{"compound": "vacancy-compensated Sr-doped Pca2₁ ZrO2, Sr on 6.25% of cation sites and vacancies on 3.12% of O sites", "system": "(001) film at -2% biaxial strain, one quasi-random Zr30Sr2O62 cell, single domain, axis 1 the long one and 3 along the polarization as counted from fluorite", "method": "LDA", "remark": "not checked against measurements", "elastic stiffness C44 [GPa]": 83, "elastic stiffness C55 [GPa]": 82, "elastic stiffness C66 [GPa]": 112}
{"compound": "Nb- and N-doped o-ZrO2 (Pca2₁), Nb on 12.5% of cation sites and N on 6.25% of anion sites", "system": "stress-free, one quasi-random Zr28Nb4O60N4 cell, single domain, axis 1 the long one and 3 along the polarization as counted from fluorite", "method": "HSE06", "remark": "not checked against measurements", "elastic stiffness C44 [GPa]": 88, "elastic stiffness C55 [GPa]": 81, "elastic stiffness C66 [GPa]": 118}
{"compound": "ZrO2 in the polar orthorhombic phase (space group Pca2_1, No. 29) with uncompensated V_O on 1.56% of O sites", "system": "stress-free, Zr32O63 cell, single domain, axis 1 the long one and 3 along the polarization as counted from fluorite", "method": "HSE06", "remark": "not checked against measurements", "elastic stiffness C44 [GPa]": 89, "elastic stiffness C55 [GPa]": 83, "elastic stiffness C66 [GPa]": 123}
{"compound": "vacancy-compensated La-doped Pca2₁ ZrO2, La on 6.25% of cation sites and vacancies on 1.56% of O sites", "system": "(001) film at +2% biaxial strain, one quasi-random Zr30La2O63 cell, single domain, axis 1 the long one and 3 along the polarization as counted from fluorite", "method": "LDA", "remark": "not checked against measurements", "elastic stiffness C44 [GPa]": 78, "elastic stiffness C55 [GPa]": 67, "elastic stiffness C66 [GPa]": 93}
{"compound": "vacancy-compensated Zn-doped Pca2₁ ZrO2, Zn on 3.12% of cation sites and vacancies on 1.56% of O sites", "system": "stress-free, one quasi-random Zr31ZnO63 cell, single domain, axis 1 the long one and 3 along the polarization as counted from fluorite", "method": "r²SCAN+rVV10", "remark": "not checked against measurements", "elastic stiffness C44 [GPa]": 80, "elastic stiffness C55 [GPa]": 79, "elastic stiffness C66 [GPa]": 114}
{"compound": "polar orthorhombic (Pca21) ZrO2 with In on 6.25% of the cation sites and compensating vacancies on 1.56% of the O sites", "system": "(001) film at -2% biaxial strain, one quasi-random Zr30In2O63 cell, single domain, axis 1 the long one and 3 along the polarization as counted from fluorite", "method": "r²SCAN+rVV10", "remark": "not checked against measurements", "elastic stiffness C44 [GPa]": 85, "elastic stiffness C55 [GPa]": 90, "elastic stiffness C66 [GPa]": 129}
{"compound": "polar orthorhombic (Pca21) ZrO2 with Ge on 6.25% of the cation sites", "system": "stress-free, one quasi-random Zr30Ge2O64 cell, single domain, axis 1 the long one and 3 along the polarization as counted from fluorite", "method": "PBEsol", "remark": "not checked against measurements", "elastic stiffness C44 [GPa]": 74, "elastic stiffness C55 [GPa]": 62, "elastic stiffness C66 [GPa]": 99}
{"compound": "polar orthorhombic Hf0.5Zr0.5O2 whose cation sites are 6.25% Gd and 6.25% Ga, with 3.12% of the O sites vacant to compensate", "system": "stress-free, one quasi-random Hf14Zr14Gd2Ga2O62 cell, single domain, axis 1 the long one and 3 along the polarization as counted from fluorite", "method": "PBEsol", "remark": "not checked against measurements", "elastic stiffness C44 [GPa]": 70, "elastic stiffness C55 [GPa]": 63, "elastic stiffness C66 [GPa]": 99}
{"compound": "polar orthorhombic ZrO2 whose cation sites are 6.25% Al and 6.25% Sc, with 3.12% of the O sites vacant to compensate", "system": "stress-free, one quasi-random Zr28Al2Sc2O62 cell, single domain, axis 1 the long one and 3 along the polarization as counted from fluorite", "method": "HSE06", "remark": "not checked against measurements; the polar phase is strongly distorted; a more distorted form of the stress-free polar phase is lower", "elastic stiffness C44 [GPa]": 70, "elastic stiffness C55 [GPa]": 40, "elastic stiffness C66 [GPa]": 83}
{"compound": "vacancy-compensated Sr-doped Pca2₁ ZrO2, Sr on 3.12% of cation sites and vacancies on 1.56% of O sites", "system": "(111) film at +2% biaxial strain, one quasi-random Zr31SrO63 cell, single domain, axis 1 the long one and 3 along the polarization as counted from fluorite", "method": "LDA", "remark": "not checked against measurements", "elastic stiffness C44 [GPa]": 75, "elastic stiffness C55 [GPa]": 67, "elastic stiffness C66 [GPa]": 98}
{"compound": "polar o-phase of ZrO2 (Pca2₁)", "system": "(101) film at +1% biaxial strain, single domain, axis 1 the long one and 3 along the polarization as counted from fluorite", "method": "LDA", "remark": "not checked against measurements", "elastic stiffness C44 [GPa]": 83, "elastic stiffness C55 [GPa]": 87, "elastic stiffness C66 [GPa]": 124}
{"compound": "polar Pca2₁ HfO2 with anion-site N at 3.12% and charge-compensating O vacancies at 1.56% of the O sites", "system": "(111) film at -2% biaxial strain, Hf32O61N2 cell, single domain, axis 1 the long one and 3 along the polarization as counted from fluorite", "method": "LDA", "remark": "not checked against measurements", "elastic stiffness C44 [GPa]": 92, "elastic stiffness C55 [GPa]": 102, "elastic stiffness C66 [GPa]": 139}
{"compound": "vacancy-compensated Gd-doped Pca2₁ HfO2, Gd on 6.25% of cation sites and vacancies on 1.56% of O sites", "system": "(001) film at -1% biaxial strain, one quasi-random Hf30Gd2O63 cell, single domain, axis 1 the long one and 3 along the polarization as counted from fluorite", "method": "r2SCAN", "remark": "not checked against measurements", "elastic stiffness C44 [GPa]": 92, "elastic stiffness C55 [GPa]": 87, "elastic stiffness C66 [GPa]": 128}
{"compound": "Y-doped polar orthorhombic (Pca2_1) ZrO2 with Y on 6.25% of cation sites, compensating vacancies on 1.56% and uncompensated vacancies on 1.56% of the O sites", "system": "stress-free, one quasi-random Zr30Y2O62 cell, single domain, axis 1 the long one and 3 along the polarization as counted from fluorite", "method": "r²SCAN+rVV10", "remark": "not checked against measurements", "elastic stiffness C44 [GPa]": 80, "elastic stiffness C55 [GPa]": 75, "elastic stiffness C66 [GPa]": 106}
{"compound": "polar orthorhombic HfO2 whose cation sites are 6.25% Y and 3.12% Ti, with 1.56% of the O sites vacant to compensate", "system": "stress-free, one quasi-random Hf29Y2TiO63 cell, single domain, axis 1 the long one and 3 along the polarization as counted from fluorite", "method": "PBEsol", "remark": "not checked against measurements", "elastic stiffness C44 [GPa]": 82, "elastic stiffness C55 [GPa]": 79, "elastic stiffness C66 [GPa]": 117}
{"compound": "polar orthorhombic (Pca21) ZrO2 with Sc on 9.38% of the cation sites and V on 9.38% of the cation sites", "system": "stress-free, one quasi-random Zr26Sc3V3O64 cell, single domain, axis 1 the long one and 3 along the polarization as counted from fluorite", "method": "r²SCAN+rVV10", "remark": "not checked against measurements", "elastic stiffness C44 [GPa]": 69, "elastic stiffness C55 [GPa]": 44, "elastic stiffness C66 [GPa]": 45}